{"formula": "gas-phase dissociative ionization e⁻ + GeMe2(vinyl) → GeMe(vinyl)⁺ + CH3 + 2 e⁻", "xc": "B2GP-PLYP-D3(BJ)//ωB97X-D3(BJ)", "remark": "not checked against measurements", "thermochemical threshold energy at 0 K [eV]": 9.75}
{"formula": "gas-phase ion-pair formation e⁻ + MoCl4(OtBu) → MoCl4⁻ + OtBu⁺ (rearranged) + e⁻", "xc": "B2GP-PLYP-D3(BJ)//ωB97X-D3(BJ)", "remark": "not checked against measurements", "thermochemical threshold energy at 0 K [eV]": 5.98}
{"formula": "GaHCl + Cl⁺ + 2e⁻ channel in the electron ionization of gas-phase GaHCl2", "xc": "r²SCAN-D4//ωB97X-D3(BJ)", "remark": "not checked against measurements", "thermochemical threshold energy at 0 K [eV]": 17.31}
{"formula": "gas-phase ion-pair formation e⁻ + MoCpMe(CO)3 → MoMe(CO)3⁺ + Cp⁻ + e⁻", "xc": "B2GP-PLYP-D3(BJ)//ωB97X-D3(BJ)", "remark": "not checked against measurements", "thermochemical threshold energy at 0 K [eV]": 9.95}
{"formula": "gas-phase dissociative electron attachment e⁻ + AlH(NHMe) → AlH + NHMe⁻", "xc": "PBE0-D3(BJ)//ωB97X-D3(BJ)", "remark": "not checked against measurements", "thermochemical threshold energy at 0 K [eV]": 2.52}
{"formula": "Ni(NH2)⁺ + I + 2e⁻ channel in electron ionization of gaseous NiI(NH2)", "xc": "CCSD(T)//ωB97X-D3(BJ)", "remark": "not checked against measurements", "thermochemical threshold energy at 0 K [eV]": 10.57}
{"formula": "Cl⁻ + SiFBrI⁺ ion-pair channel of gas-phase SiFClBrI under electron impact", "xc": "PBE0-D3(BJ)//ωB97X-D3(BJ)", "remark": "not checked against measurements", "thermochemical threshold energy at 0 K [eV]": 8.79}
{"formula": "HfHF⁺ + H + 2e⁻ channel in electron ionization of gaseous HfH2F", "xc": "ωB97M-V//ωB97X-D3(BJ)", "remark": "not checked against measurements; a structure keeps a stray imaginary mode", "thermochemical threshold energy at 0 K [eV]": 10.38}
{"formula": "S⁺ + Se + 2e⁻ channel in the electron ionization of gas-phase SeS", "xc": "PBE0-D3(BJ)//ωB97X-D3(BJ)", "remark": "not checked against measurements", "thermochemical threshold energy at 0 K [eV]": 14.38}
{"formula": "gas-phase dissociative electron attachment e⁻ + TaMeCl2 → TaCl2 + CH3⁻", "xc": "r²SCAN-D4//ωB97X-D3(BJ)", "remark": "not checked against measurements; a ground state's spin is unsure", "thermochemical threshold energy at 0 K [eV]": 3.06}
{"formula": "Cl⁻ + In(OH2)⁺ ion-pair channel of gas-phase InCl(OH2) under electron impact", "xc": "ωB97M-V//ωB97X-D3(BJ)", "remark": "not checked against measurements", "thermochemical threshold energy at 0 K [eV]": 6.07}
{"formula": "the gas-phase ion-pair formation e⁻ + SiF2(NH3) → SiF(NH3)⁺ + F⁻ + e⁻", "xc": "r²SCAN-D4//ωB97X-D3(BJ)", "remark": "not checked against measurements", "thermochemical threshold energy at 0 K [eV]": 9.20}
{"formula": "the gas-phase ion-pair formation e⁻ + WH2F → WHF⁺ + H⁻ + e⁻", "xc": "ωB97M-V//ωB97X-D3(BJ)", "remark": "not checked against measurements", "thermochemical threshold energy at 0 K [eV]": 10.57}
{"formula": "the gas-phase dissociative ionization e⁻ + C6F14 → n-C4F9⁺ + C2F5 + 2 e⁻", "case": "parent molecule: perfluorohexane", "xc": "r²SCAN-D4//ωB97X-D3(BJ)", "thermochemical threshold energy at 0 K [eV]": 12.27}
{"formula": "the gas-phase dissociative ionization e⁻ + ScCl2(OMe) → ScCl2 + OCH3⁺ (rearranged) + 2 e⁻", "xc": "B2GP-PLYP-D3(BJ)//ωB97X-D3(BJ)", "remark": "not checked against measurements", "thermochemical threshold energy at 0 K [eV]": 12.47}
{"formula": "gas-phase dissociative ionization e⁻ + Rh(EtCp) → Rh + EtCp⁺ + 2 e⁻", "xc": "B2GP-PLYP-D3(BJ)//ωB97X-D3(BJ)", "remark": "not checked against measurements; a ground state's spin is unsure; an atom's spin-orbit lowering may be too small", "thermochemical threshold energy at 0 K [eV]": 10.99}
{"formula": "the gas-phase dissociative electron attachment e⁻ + MoFCl2 → MoFCl⁻ + Cl", "xc": "CCSD(T)//ωB97X-D3(BJ)", "remark": "not checked against measurements", "thermochemical threshold energy at 0 K [eV]": 2.06}
{"formula": "the gas-phase dissociative ionization e⁻ + CHF2OCH3 → CHF2 + OCH3⁺ (rearranged) + 2 e⁻", "case": "parent molecule: difluoromethyl methyl ether", "xc": "CCSD(T)//ωB97X-D3(BJ)", "thermochemical threshold energy at 0 K [eV]": 11.49}
{"formula": "F⁻ + CH3CF2⁺ ion-pair channel of gas-phase CH3CF3 under electron impact", "case": "parent molecule: 1,1,1-trifluoroethane", "xc": "CCSD(T)//ωB97X-D3(BJ)", "remark": "not checked against measurements", "thermochemical threshold energy at 0 K [eV]": 9.86}
{"formula": "electron-attachment-induced cleavage of vapor-phase HfF2(OH) into neutral HfF(OH) and the atomic fluorine anion", "xc": "r²SCAN-D4//ωB97X-D3(BJ)", "remark": "not checked against measurements", "thermochemical threshold energy at 0 K [eV]": 3.66}
{"formula": "the gas-phase dissociative electron attachment e⁻ + IrHCl3 → IrCl3⁻ + H", "xc": "B2GP-PLYP-D3(BJ)//ωB97X-D3(BJ)", "remark": "not checked against measurements; a ground state's spin is unsure", "thermochemical threshold energy at 0 K [eV]": -0.72}
{"formula": "gas-phase dissociative ionization e⁻ + iPrOH → (CH3)2COH + H⁺ + 2 e⁻", "case": "parent molecule: isopropanol", "xc": "PBE0-D3(BJ)//ωB97X-D3(BJ)", "thermochemical threshold energy at 0 K [eV]": 17.38}
{"formula": "gas-phase dissociative ionization e⁻ + Si(nPr)(OMe)2 → Si(OMe)2 + nPr⁺ (rearranged) + 2 e⁻", "xc": "ωB97M-V//ωB97X-D3(BJ)", "remark": "not checked against measurements", "thermochemical threshold energy at 0 K [eV]": 8.49}
{"formula": "F⁻ + Si(CF3)F⁺ ion-pair channel of gas-phase Si(CF3)F2 under electron impact", "xc": "B2GP-PLYP-D3(BJ)//ωB97X-D3(BJ)", "remark": "not checked against measurements", "thermochemical threshold energy at 0 K [eV]": 11.37}